DFT results

| crystal | space group | system | theory | remark | maximum zone-center phonon frequency (no LO-TO splitting) [cm-1] | expt. |
|---|---|---|---|---|---|---|
| ordered Sn0.5Ge0.25Si0.25 | P-4m2, #115 | external pressure of 1.5 GPa | LDA | without LO-TO splitting | 358 | - |
| ordered HgS0.5Se0.5 | P-4m2, #115 | uniaxial strain ε = +1% along [001] | Stillinger-Weber (force field) | without LO-TO splitting | 337 | - |
| TiSiC2 | P63mc, #186 | - | SevenNet-l3i5+D3(BJ) (machine-learned potential) | without LO-TO splitting | 772 | - |
| Bi | P4/nmm, #129 | external pressure of 3 GPa | PET-OMat-S (machine-learned potential) | without LO-TO splitting | 69 | Bi (phase not stated) at ambient pressure: highest zone-centre phonon = 97 cm⁻¹ (single crystal, A1g mode, Raman spectroscopy) |
| CdZnSSe | Pmm2, #25 | external pressure of 0.5 GPa | PBEsol | without LO-TO splitting | 273 | - |
| Li2TeO4 | Cmcm, #63 | - | MACE-MPA-0 (machine-learned potential) | without LO-TO splitting | 748 | - |
| Ti3Si3N8 | R3, #146 | - | PET-OMat-S (machine-learned potential) | without LO-TO splitting | 855 | - |
| ordered Sn0.125Si0.875 | Amm2, #38 | -1% isotropic strain within the (001) plane | GFN1-xTB (tight binding) | without LO-TO splitting | 469 | - |
| CuPt-ordered In2PAs | R3m | +1% biaxial strain in the (0001) plane | MACE-MPA-0 (machine-learned potential) | without LO-TO splitting | 287 | - |
| Ni2Si5 | P4/mmm, #123 | - | MACE-MPA-0 (machine-learned potential) | without LO-TO splitting | 436 | - |
| Fe2RhPd3Ni2 | Pmmm, #47 | - | MACE-MPA-0 (machine-learned potential) | without LO-TO splitting | 218 | - |
| LuAlO3 | R3c, #161 | with the lattice vectors of InAlO3 | SevenNet-0+D3(BJ) (machine-learned potential) | without LO-TO splitting | 729 | - |
| CuAu-ordered GaP0.5As0.5 | - | - | PBEsol | without LO-TO splitting | 347 | - |
| ordered Ga0.75Al0.25As | Cm, #8 | -1% isotropic strain within the (001) plane | MACE-MPA-0 (machine-learned potential) | without LO-TO splitting | 337 | - |
| Mg3Sn2O5 | Immm | - | MACE-MPA-0 (machine-learned potential) | without LO-TO splitting | 520 | - |
| Hg3S2Se | C2 | - | MACE-MPA-0+D3(BJ) (machine-learned potential) | without LO-TO splitting | 319 | - |